| formula | space group | case | method | calculated band gap [eV] |
|---|---|---|---|---|
| Mg2Br3I | P3m1 | +3% uniaxial strain along [11-20] | GW (G0W0@PBE) | 4.66 |
| ScInAl2O6 | R3 | -2% biaxial strain in the (10-10) plane | DFT (PBEsol) | 3.38 |